First-principles data

monoclinic Y<sub>4</sub>Te<sub>3</sub>Se<sub>2</sub>S<sub>2</sub> (C2, #5)
functional: LDA
theoretical E<sub>gap</sub>: 1.39 eV

Ti2Pt2GePb (R3m)
functional: rev-vdW-DF2
theoretical E<sub>gap</sub>: 0.73 eV

tetragonal ordered CdSe<sub>0.5</sub>Te<sub>0.5</sub> (P4/nmm, #129)
functional: LDA
theoretical E<sub>gap</sub>: 0.00 eV

tetragonal Cs<sub>2</sub>TaOCl<sub>5</sub> (I4mm, #107)
functional: TM
theoretical E<sub>gap</sub>: 2.74 eV